a-Si<sub>3</sub>N<sub>4</sub> with an areal density of 4.3 per nm² for NH<sub>2</sub> and 4.3 per nm² for NH, bis(ethylcyclopentadienyl)ruthenium adsorbed on a full inhibitor layer of CF3COOH (bound by CF3COOH + NH2* → C2O2F3* + NH3; 3.4 per nm²), cell footprint 1.16 nm² | transition-state theory on HSE06-D3(BJ)//r²SCAN+rVV10 (remark: not checked against measurements; one patch of a glass that a learned potential made; the slab has a lower form; with estimated vibrations) | log10(k<sub>des</sub>/s⁻¹) for molecular desorption at 150 °C 12.6
amorphous indium gallium zinc oxide with an atomic ratio of In:Ga:Zn = 2:1:1, defect-free, melt-quenched sample 4 | HSE06 ΔSCF on r²SCAN geometries (remark: such values missed their lab check; a learned potential made the glass) | shift in mean XPS binding energy difference (O 1s − In 3d), referenced to crystalline In<sub>2</sub>O<sub>3</sub> 0.00 eV | change in mean [BE(O 1s) − BE(Ga 2p)] vs. crystalline β-Ga<sub>2</sub>O<sub>3</sub> -0.44 eV | shift in mean XPS binding energy difference (O 1s − Zn 2p), referenced to crystalline ZnO -0.40 eV
amorphous HfO<sub>2</sub> with 6.7 OH/nm², ethanethiol adsorbed, cell footprint 1.19 nm² | transition-state theory on rev-vdW-DF2//r²SCAN+rVV10 (remark: not checked against measurements; one patch of a glass that a learned potential made) | Arrhenius E<sub>des</sub> for intact molecular desorption at 250 °C 0.70 eV | log10(k<sub>des</sub>/s⁻¹) for molecular desorption at 150 °C 8.6 | log10(k<sub>des</sub>/s⁻¹) for molecular desorption at 250 °C 10.2 | log10(k<sub>des</sub>/s⁻¹) for molecular desorption at 350 °C 11.2 | log10(k<sub>des</sub>/s⁻¹) for molecular desorption at 450 °C 12.0
reaction SnCl<sub>2</sub>(CO)(g) + e⁻ → SnCl<sub>2</sub>⁻(g) + CO⁺(g) + e⁻ | r²SCAN-D4//ωB97X-D3(BJ) (remark: not checked against measurements) | thermochemical threshold at 0 K 12.38 eV
TiC in Fm-3m, #225, nickel substitutional on carbon | r2SCAN meta-GGA | Bader charge on Ni -0.89 e | μ(Ni) 0.0 μ_B | defect relaxation volume 8.7 Å³ | minimum Ni-Ti distance 2.32 Å
H_i defect in amorphous In-Ga-Zn oxide, cation ratio In:Ga:Zn = 1:2:1, sample #7, 171 atoms | r2SCAN meta-GGA (remark: a learned potential made the glass; the activation energy is too high, to judge by measurements) | long-range migration barrier from the lowest-energy site, charge state +1 1.26 eV
methylated amorphous SiO2 (a model of SiOCH), with 2.8 Si-CH3 and 1.4 OH per nm², bis(ethylcyclopentadienyl)ruthenium adsorbed on a full inhibitor layer of methanesulfonic acid (bound by MeSO3H + OH* → CH3SO3* + H2O; 0.7 per nm²), 1.45 nm² cell | rev-vdW-DF2//r²SCAN+rVV10 (remark: not checked against measurements; one patch of a glass that a learned potential made; the slab may have a lower form) | molecular adsorption energy, E(surface + molecule) − E(surface) − E(molecule) -0.59 eV
TaSi2 in P6222, off-center C on Ta's site | RPBE (remark: not checked against measurements) | formation energy relative to the most stable C site in the extreme Ta-rich limit, where a native defect has zero formation energy 3.93 eV | formation energy relative to the most stable C site in the extreme Si-rich limit, where a native defect has zero formation energy 0.00 eV | defect formation energy relative to the lowest-energy C site, with chemical potentials halfway between their extremes 1.11 eV
Al<sub>7</sub>BN<sub>8</sub> in Cm, #8, ruthenium substitutional on boron, alloy with an ordered atomic arrangement | DD-RSH-CAM | lowest charge state that is stable -2 e
clean α-Al<sub>2</sub>O<sub>3</sub>(0001), etch step HF(g) → F (on 1 Al) + H (on 1 O) (HF splitting its H-F bond, starting over Al and O), simulation cell with a 1.37 nm² cross-section parallel to the surface | r²SCAN+rVV10 (remark: not checked against measurements) | energy of the product relative to the separated reactants -2.45 eV
gaseous Bi(OH), name: hydroxobismuth | ωB97M-V//ωB97X-D3(BJ) | Bi(6p) character of the attached electron's orbital at the anion's equilibrium geometry 96 % | root-mean-square radius of the excess electron's orbital at the optimized anion geometry 2.1 Å
HBr-treated bixbyite In<sub>2</sub>O<sub>3</sub>(111) (bare before treatment, 10.1 HBr/nm² adsorbed), removal of one surface atom as InBr3(g), simulation cell with a 1.78 nm² cross-section parallel to the surface | RPBE//r²SCAN+rVV10 (remark: not checked against measurements; a rebuilt layer, which a real surface needn't reach; an upper bound) | ΔE<sub>removal</sub> at the most favorable site found, with any ligands drawn from the surface -0.06 eV